Compound  Space group  Theory  Shear modulus [GPa]  Young's modulus E [GPa]
K16Mo7O29  Pm  r²SCAN  7  19
NiCu3Al4  R-3m  r²SCAN  61  160
La3Co4Si2B2Br  I-4m2  PBEsol  38  102
AlGe  P-1  r²SCAN  43  106
Fe7Cu6Si3  P4/mmm  r²SCAN  62  166
Ge12Si11  Pm-3n  r²SCAN+rVV10  47  117
NiAu7In  Cm  r²SCAN  20  56
HfTi2ZnGa6Al2  Pmmm  r²SCAN  54  140
Li3YPt2In2  R3m  PBEsol  26  70
ScHfN  R3m  LDA  80  205
antiperovskite Ca3SnO  Pm-3m  r²SCAN+rVV10  53  124
LiNiAlO4  P4_122  r²SCAN+U  94  236
Y2FeGaO6  P31m  r²SCAN  77  200
Ta5SeS2  P4mm  r²SCAN+D4  51  126
Tm4Y3P3S6  P31m  r²SCAN+rVV10  46  113
matlockite-type PbBrF  -  r²SCAN+rVV10  20  53
K2H6C3(HCO3)2  C2/c  r²SCAN+rVV10  10  27
TlBa2NbO6  Fm-3m  r²SCAN  66  172
Li4Zn2GaNbS8  P-42m  r²SCAN  16  41
Ca3V17O20  R-3m  r²SCAN+U  108  267
Au7Al16As  Fm-3m  r²SCAN  53  138
ScZr2Au2  I4/mmm  r²SCAN  42  112
Ba3O2(O2)  P4/nmm  r²SCAN  36  93
Hf5Ta3N12  I2_13  r²SCAN  113  295